Formula, Symmetry, System, Theory, Remark, Surface formation energy [J m⁻²]
YSc2In2N5, I4/mmm, "(110) surface, 7.0 Å film", vdW-DF3-opt2, doubtful: it includes the strain energy of another functional's geometry, 1.12
BaZn, No. 221, "(110) surface, 5.6 Å thin film", vdW-DF3-opt1, doubtful: it includes the strain energy of another functional's geometry, 0.56
SrGaN, No. 129, "(100) surface, 7.5 Å thin film", WC, doubtful: it includes the strain energy of another functional's geometry, 0.96
Mg2HgZn2Te5, No. 44, "(100) surface, 4.4 Å thin film", HISS, doubtful: it includes the strain energy of another functional's geometry, 0.24